Calculated properties

With r2SCAN+SOC, we obtain for ordered Ge$_{0.5}$Si$_{2.5}$C (#160) a heat of formation of 0.32 eV/atom.

Calculations on PdNb$_{3}$ (#223) with SCAN (remark: doubtful: it includes the strain energy of another functional's geometry) yield a heat of formation of -0.21 eV/atom.

With rSCAN, we obtain for RhRu$_{2}$ (#187) (remark: doubtful: it includes the strain energy of another functional's geometry) a heat of formation of 0.01 eV/atom.

With r2SCAN+rVV10, we obtain for ordered TiS$_{0.75}$Se$_{0.75}$Te$_{0.5}$ (#156) a heat of formation of -1.29 eV/atom.

With MACE-MPA-0 (machine-learned potential), we obtain for ordered Cs$_{0.5}$Rb$_{2.5}$Au$_{2}$I (#5) a heat of formation of -0.73 eV/atom.

Calculations on HfTlRbF$_{6}$ (#149) with DFT (LDA) yield a heat of formation of -3.29 eV/atom.

With WC, we obtain for ordered Hg$_{0.25}$Zn$_{0.75}$Se$_{0.25}$S$_{0.75}$ (#25) (remark: doubtful: it includes the strain energy of another functional's geometry) a heat of formation of -0.61 eV/atom.

Calculations on TaNb3C4 (I4/mmm) with hybrid DFT (HSE06) yield a heat of formation of -0.72 eV/atom.

Calculations on CuPt$_{2}$Nb (#47) with optB88-vdW (remark: doubtful: it includes the strain energy of another functional's geometry) yield a heat of formation of -0.50 eV/atom.

Calculations on Au2PtIn (I4/mmm) with SG4 yield a heat of formation of -0.18 eV/atom.

With RPA@r2SCAN, we obtain for gallium niobate (#119) a heat of formation of -2.42 eV/atom.

With r2SCAN+SOC, we obtain for GaBaCsCl$_{6}$ (#149) a heat of formation of -2.02 eV/atom.

Calculations on KAuO2 (C2/m) with RPA@r2SCAN yield a heat of formation of -0.84 eV/atom.

With PET-OMat-S (machine-learned potential), we obtain for PdYP (#194) a heat of formation of -1.28 eV/atom.

With DFT (r2SCAN), we obtain for SnZn$_{2}$TeSe$_{3}$ (#8) a heat of formation of -0.57 eV/atom.

Calculations on SbPO4 (Cmcm) with DFT (PBEsol) yield a heat of formation of -1.91 eV/atom.